Simulation summary

According to PBEsol, the (100) surface plane of tetragonal HfNi$_2$Si$_2$ (I4/mmm) (3.7 Å film) has a DOS within ~0.2 eV of E$_F$ of 0.602 states/eV per atom.